Simulation summary

| Compound | Symmetry | System | Method | Remark | Result |
|---|---|---|---|---|---|
| clean (111) facet of Cu | - | reaction CoCp2 → C10H9Co* + H* (by C-H scission; CoCp2 = bis(cyclopentadienyl)cobalt), A = 0.88 nm² per cell | rev-vdW-DF2//r²SCAN+rVV10 | not checked against measurements | reaction energy (from the separated reactants to the adsorbed products, with the surface annealed) -0.85 eV |
| wurtzite GaN | P63mc | Li on Ga's site, net spin 1 μB at charge -1 and 0 μB at charge -2 | hybrid DFT (HSE06) | the carrier changes its orbital on the way; such barriers missed their lab check, and real ones can be far lower | classical capture barrier from the configuration-coordinate curves (electron capture at charge -1) 0.47 eV; Marcus capture barrier (electron capture at charge -1) 0.69 eV; Marcus capture barrier (hole capture at charge -2) 0.09 eV |
| tetragonal (P42/nmc) ZrO2 with Ti on 6.25% of the cation sites | - | stress-free, one quasi-random Zr30Ti2O64 cell | DFT-PBEsol | not checked against measurements; the cell is held, and may deform if free | mean optical permittivity 5.65 |
| polar orthorhombic (Pca21) Hf0.5Zr0.5O2 with Al on 6.25% of the cation sites and compensating vacancies on 1.56% of the O sites | - | (001) film at -3% biaxial strain, one quasi-random Hf15Zr15Al2O63 cell | r²SCAN+rVV10 | - | mean Bader charge of Al 2.60 e; mean Bader charge of Hf 2.72 e; mean Bader charge of Zr 2.68 e; mean Bader charge of O -1.37 e |
| reaction CH2NH* → CHNH* + H* on Si-terminated ZrSi2(021) (axes c < a < b) | - | - | harmonic transition-state theory on r²SCAN+rVV10//rev-vdW-DF2 | the same calculation in rev-vdW-DF2 missed its lab check on barriers | log10 of the forward rate constant in s⁻¹ (200 °C) 3.9; log10 of the forward rate constant in s⁻¹ (300 °C) 5.5; log10 of the forward rate constant in s⁻¹ (400 °C) 6.7; log10 of the backward rate constant in s⁻¹ (300 °C, per site at unit coverages) 3.4; log10 of the reaction probability per collision from the gas (300 °C) 0.0 |
| Si–C acid hydrolysis by H₃O⁺(aq) in SiC or SiCO modeled as a Si(CH₂SiH₃)₂F-CH₂SiH₃ cluster | - | 3 additional explicit water molecules, 1 M etchant, direct pathway without adduct formation | ωB97M-V/C-PCM//B3LYP-D4 | this method missed its lab check; no saddle was found, so a constrained structure stands in for it; probably too high, as the hydronium must stay beside the bond | Gibbs energy of the second transition state relative to the separated reactants (Si-O forms, Si-C breaks and H transfer, 25 °C) 163.9 kJ/mol |
| wurtzite Al₀.₇₅Sc₀.₂₅N doped with 8.33% B on the cation sites | - | (0001) film, -2% biaxial strain, one Al₃₂Sc₁₂B₄N₄₈ SQS | DFT (LDA) | the same calculation in r2SCAN+rVV10 missed its lab check | optical permittivity perpendicular to c 5.30; optical permittivity along c 5.51 |
| clean (001) surface of C54-TiSi₂ | - | reaction [C4H9S]* + Hf(NMe2)4 → NMe2* + [C4H9S]Hf(NMe2)3 (Hf(NMe2)4 = tetrakis(dimethylamido)hafnium) at a full inhibitor layer of butanethiol (bound by BuSH → C4H9S* + H*; 5.1 per nm²), 1.57 nm² supercell, gas pressure 10 Pa | transition-state theory on rev-vdW-DF2//r²SCAN+rVV10 | not checked against measurements; from a constrained structure, not a true saddle; the final products' energy is unknown; the slab has a lower form; with estimated vibrations | log10 of the net rate per site in s⁻¹, ignoring competing reactions (150 °C) -58.3; log10 of the net rate per site in s⁻¹, ignoring competing reactions (250 °C) -48.5; log10 of the net rate per site in s⁻¹, ignoring competing reactions (350 °C) -41.9 |
| amorphous In-Ga-Zn oxide (In:Ga:Zn = 1:3:6) | - | O atom (bonded to 1 Ga and 3 Zn at 1.87 to 2.11 Å), defect-free, quenched sample 4 | DFT (r2SCAN) | such values missed their lab check; a learned potential made the glass | quadrupole coupling C_Q of ¹⁷O -3.26 MHz; field-gradient asymmetry η 0.43 |
| diamond cubic Si | Fd-3m | C on Si's site next to interstitial F, charge +1, atom: C with 4 Si at 1.93 to 2.04 Å, part of the defect | r²SCAN ΔSCF | such values missed their lab check; one k-point can split like atoms by about 0.3 eV | core-level C 1s binding-energy shift (relative to C on Si's site at charge 0) 0.30 eV; initial-state part of the C 1s shift (relative to C on Si's site at charge 0) 0.22 eV; final-state (screening) part of the C 1s shift (relative to C on Si's site at charge 0) 0.08 eV |
| scission of SiF2I2* into SiFI2* and F* on the (100) face of the δ phase of Ni2Si terminated by Ni (axes b < a < c) | - | - | r²SCAN+rVV10//rev-vdW-DF2 | not checked against measurements | reaction energy (each species adsorbed separately) -0.70 eV |
| (314̄3) TB in hcp-Ru | - | - | DFT (r2SCAN) | - | shortest Ru-Ru distance 2.29 Å |
| CoCp2 adsorbed on amorphous Al2O3 with 7.2 OH per nm² | - | non-dissociative adsorption, θ = 0.90 nm⁻² | RPBE-D3//r²SCAN+rVV10 | not checked against measurements; one small patch, and a learned potential made the glass; the surface is metastable, as it has a lower form | adsorption energy (negative if bound) -0.87 eV |
| the reaction MoO(C2H5)Cl3* → MoO(C2H4)Cl3* + H* on Mo(110) | - | - | r²SCAN+rVV10//rev-vdW-DF2 | the same calculation in rev-vdW-DF2 missed its lab check; only an estimate, as no saddle converged; the top lies below the separated reactants or products | activation barrier from the adsorbed reactant -0.11 eV |
| amorphous InGaZnO4 of low density (4.75 g/cm³) | - | O atom (neighbours Ga at 1.87 Å (which has 4 O), Ga at 2.03 Å (4 O), In at 2.21 Å (5 O), In at 2.28 Å (5 O); 2.63 Å from the defect) at interstitial H (charge -1; as H on metal; nearest metals Ga at 1.6 Å, In at 2.6 Å, Zn at 2.7 Å, In at 3.4 Å and Ga at 3.6 Å) | LAK on r²SCAN geometries | such values missed their lab check; a learned potential made the glass; usually not the lowest form at this charge | quadrupole coupling C_Q of ¹⁷O -2.61 MHz; field-gradient asymmetry η 0.15 |
| the gas-phase protolysis MoH2Cp2 + HCOOH → MoH2(HCOO)Cp + CpH | - | - | PBE0-D3(BJ)//ωB97X-D3(BJ) | the same calculation in ωB97M-V missed its lab check on transition metals' reaction enthalpies; a ground state's spin is unsure | reaction enthalpy at 298 K 155.5 kJ/mol |